First-principles data

When the insertion reaction AlBr + H₃Si–Cl → H₃Si–AlBr–Cl is calculated with OrbMol (a learned potential, on PBE0 structures), the binding energy of the complex is 16.17 kJ/mol, the insertion barrier is 72.28 kJ/mol and the reaction energy is -124.87 kJ/mol.

We ran CCSD(T) (PySCF, jul-cc-pV(D+d)Z) on the insertion of AlF into ClH2Si-F and found that its binding energy of the complex is 18.64 kJ/mol, its insertion barrier is 83.78 kJ/mol and its reaction energy is -88.24 kJ/mol.

When the insertion of AlH into H3Si-NHSiH3 is calculated with CCSD(T) at the basis limit, the binding energy of the complex is 41.79 kJ/mol, the insertion barrier is 38.13 kJ/mol and the reaction energy is -168.43 kJ/mol.

When SnHF insertion into H₃Si-PH₂ is calculated with MP2 (PySCF), the binding energy of the complex is 62.30 kJ/mol and the insertion barrier is 90.91 kJ/mol.

We ran OrbMol (a learned potential, on PBE0 structures) on SiCl₂ insertion into H₃Ge-OH and found that its binding energy of the complex is 69.92 kJ/mol, its insertion barrier is -25.35 kJ/mol and its reaction energy is -226.98 kJ/mol.

We ran CCSD(T) (PySCF, jul-cc-pV(D+d)Z) on AlCl insertion into H₃CH₂Si-OH and found that its binding energy of the complex is 34.40 kJ/mol, its insertion barrier is 54.01 kJ/mol and its reaction energy is -102.33 kJ/mol.

When the insertion of SiBr2 into H3Ge-NH2 is calculated with CCSD(T) at the basis limit, the binding energy of the complex is 103.11 kJ/mol, the insertion barrier is -20.97 kJ/mol and the reaction energy is -223.30 kJ/mol.

When SiH₂ insertion into H₃Si-OH is calculated with HSE06 (Psi4), the binding energy of the complex is 61.37 kJ/mol, the insertion barrier is -45.71 kJ/mol and the reaction energy is -229.18 kJ/mol.

We ran OrbMol (a learned potential, on PBE0 structures) on the insertion reaction SiCl(CH₃) + H₃Si–F → H₃Si–SiCl(CH₃)–F and found that its binding energy of the complex is 20.42 kJ/mol, its insertion barrier is 22.45 kJ/mol and its reaction energy is -187.68 kJ/mol.

When the insertion of AlF into H3Ge-Cl is calculated with OrbMol (a learned potential, on PBE0 structures), the binding energy of the complex is 18.45 kJ/mol, the insertion barrier is 60.62 kJ/mol and the reaction energy is -156.46 kJ/mol.

We ran OrbMol (a learned potential, on PBE0 structures) on the insertion of CF2 into H3Si-NH2 and found that its binding energy of the complex is -23.22 kJ/mol, its insertion barrier is 11.38 kJ/mol and its reaction energy is -161.16 kJ/mol.

We ran ωB97M-V (PySCF, def2-TZVPD) on Al(NH₂) insertion into H₃Si-NH₂ and found that its binding energy of the complex is 22.44 kJ/mol, its insertion barrier is 50.90 kJ/mol and its reaction energy is -125.61 kJ/mol.

When the insertion of SiHF into H3Si-NH2 is calculated with OrbMol (a learned potential, on PBE0 structures), the binding energy of the complex is 76.89 kJ/mol, the insertion barrier is -16.06 kJ/mol and the reaction energy is -199.83 kJ/mol.

When the insertion of GaCl into H3Si-AsH2 is calculated with CCSD(T) (PySCF, jul-cc-pV(D+d)Z), the binding energy of the complex is 12.47 kJ/mol and the reaction energy is -25.08 kJ/mol.

We ran MP2 (Psi4) on the insertion of Al(CH3) into H3Si-F and found that its binding energy of the complex is 7.91 kJ/mol, its insertion barrier is 34.85 kJ/mol and its reaction energy is -175.75 kJ/mol.

We ran MP2 (PySCF) on the insertion of Al(CH3) into ClH2Si-Cl and found that its binding energy of the complex is 8.65 kJ/mol, its insertion barrier is 23.07 kJ/mol and its reaction energy is -184.07 kJ/mol.

We ran ωB97M-V (PySCF, def2-TZVPD, basis: jun-cc-pV(Q+d)Z) on SiH₂ insertion into H₃Si-PH₂ and found that its binding energy of the complex is 96.13 kJ/mol, its insertion barrier is -8.30 kJ/mol and its reaction energy is -218.58 kJ/mol.

When the insertion reaction BCl + H₃Si–Cl → H₃Si–BCl–Cl is calculated with OrbMol (a learned potential, on PBE0 structures), the binding energy of the complex is 4.65 kJ/mol, the insertion barrier is 23.00 kJ/mol and the reaction energy is -229.41 kJ/mol.

We ran OrbMol (a learned potential, on PBE0 structures) on the insertion of SiFCl into H3Ge-SH and found that its binding energy of the complex is 34.44 kJ/mol, its insertion barrier is 47.21 kJ/mol and its reaction energy is -154.45 kJ/mol.

We ran MP2 (Psi4) on the insertion reaction BCl + H₃SiH₂Si–Cl → H₃SiH₂Si–BCl–Cl and found that its binding energy of the complex is 7.62 kJ/mol, its insertion barrier is 12.53 kJ/mol and its reaction energy is -260.29 kJ/mol.

We ran MP2 (Psi4) on the insertion reaction AlCl + H₃Sn–Br → H₃Sn–AlCl–Br and found that its binding energy of the complex is 20.39 kJ/mol, its insertion barrier is 26.56 kJ/mol and its reaction energy is -168.26 kJ/mol.

When the insertion reaction AlF + H₃Ge–F → H₃Ge–AlF–F is calculated with CCSD(T) (PySCF, jul-cc-pV(D+d)Z), the binding energy of the complex is 26.52 kJ/mol, the insertion barrier is 25.19 kJ/mol and the reaction energy is -186.77 kJ/mol.

We ran ωB97M-V (Psi4, def2-TZVPD) on the insertion of SnHCl into H3Sn-OH and found that its binding energy of the complex is 90.08 kJ/mol, its insertion barrier is -18.94 kJ/mol and its reaction energy is -96.21 kJ/mol.

When GaH insertion into H₃Si-NH₂ is calculated with OrbMol (a learned potential, on PBE0 structures), the binding energy of the complex is 15.25 kJ/mol, the insertion barrier is 78.07 kJ/mol and the reaction energy is -66.89 kJ/mol.

When the insertion reaction GeF(OH) + H₃Sn–Cl → H₃Sn–GeF(OH)–Cl is calculated with OrbMol (a learned potential, on PBE0 structures), the binding energy of the complex is 27.96 kJ/mol, the insertion barrier is 45.66 kJ/mol and the reaction energy is -48.28 kJ/mol.

When SiH(CH₃) insertion into H₃Si-SH is calculated with OrbMol (a learned potential, on PBE0 structures), the binding energy of the complex is 47.42 kJ/mol, the insertion barrier is -29.18 kJ/mol and the reaction energy is -221.65 kJ/mol.

When the insertion of InH into H3Si-SH is calculated with CCSD(T) (Psi4, basis: jun-cc-pV(T+d)Z), the binding energy of the complex is 15.90 kJ/mol, the insertion barrier is 80.32 kJ/mol and the reaction energy is -64.90 kJ/mol.

We ran OrbMol (a learned potential, on PBE0 structures) on AlCl insertion into H₃Si-NHSiH₃ and found that its binding energy of the complex is 24.76 kJ/mol, its insertion barrier is 82.27 kJ/mol and its reaction energy is -107.45 kJ/mol.

When the insertion of SiHCl into H3Si-F is calculated with HSE06 (PySCF, basis: jul-cc-pV(Q+d)Z), the binding energy of the complex is 13.60 kJ/mol, the insertion barrier is 13.41 kJ/mol and the reaction energy is -200.33 kJ/mol.

We ran CCSD(T) (PySCF, jul-cc-pV(D+d)Z) on Al(OH) insertion into H₃Ge-OH and found that its binding energy of the complex is 46.18 kJ/mol, its insertion barrier is 11.77 kJ/mol and its reaction energy is -189.06 kJ/mol.

When SiCl(NH₂) insertion into H₃Si-PH₂ is calculated with OrbMol (a learned potential, on PBE0 structures), the binding energy of the complex is 7.88 kJ/mol, the insertion barrier is 107.17 kJ/mol and the reaction energy is -114.04 kJ/mol.

We ran CCSD(T) at the basis limit on the insertion of SiH(SiH3) into H3Si-OSiH3 and found that its binding energy of the complex is 57.52 kJ/mol, its insertion barrier is -29.86 kJ/mol and its reaction energy is -214.72 kJ/mol.